crystal & system & functional & remark & result \\
\hline
a-MoO3 surface (4.1 OH nm⁻²) representing the native oxide of molybdenum & dichlorobis(cyclopentadienyl)hafnium adsorbed, 1.46 nm² cell, gas at 10 Pa & transition-state theory on optB88-vdW//r2SCAN+rVV10 & not checked against measurements; one patch of a glass that a learned potential made & common logarithm of the fraction of sites occupied by the intact molecule at equilibrium at 250 °C, disregarding reactions -4.0 \\
CH4 adsorbed on fluorinated anatase TiO2(101), with 5.2 terminal F and 5.2 bridging F per nm² & coverage 0.86 per nm², intact & ωB97M-V//r2SCAN+rVV10 & not checked against measurements & adsorption energy (negative if bound) -0.13 eV \\
gas-phase dissociative electron attachment e⁻ + CH3C≡CH → CH3CC + H⁻ & parent molecule: propyne & r2SCAN-D4//ωB97X-D3(BJ) & not checked against measurements & thermodynamic energy threshold E_thr at 0 K 4.88 eV \\
gaseous IrH(PF3) & name: hydrido(trifluorophosphine)iridium & CCSD(T)//ωB97X-D3(BJ) & not checked against measurements & vertical ionisation energy (VIE) 8.37 eV; IP_ad 8.09 eV; EA_vert 1.10 eV; negative-ion vertical detachment energy 3.21 eV \\